With r²SCAN, we obtain for an O atom (bonded to 2 In, 1 Ga and 1 Zn; 3.44 Å from the defect) at interstitial H (charge -1; as a hydroxyl; nearest metals Zn at 2.3 Å, In at 2.5 Å, In at 2.6 Å, In at 2.7 Å and In at 2.9 Å) in a-InGaZnO4 obtained at a quenching rate of 270 K ps⁻¹ (remark: such values missed their lab check; a learned potential made the glass; metals trap two of the electrons, and in HSE06 such forms are almost never as stable as charge +1) a quadrupole coupling C_Q of ¹⁷O of 5.02 MHz and a field-gradient asymmetry η of 0.24.